Calculated properties

vdW-DF-cx gives Pb$_2$Ge$_3$HgTe$_6$ (space group C2/m) (constrained to the Pb$_2$Sn$_3$HgTe$_6$ lattice) a theoretical band gap of 0.0 eV.

r2SCAN meta-GGA gives Sc6RuTe2 (space group P-62m) (-0.75% uniaxial strain along [1-100]) a theoretical band gap of 0.0 eV.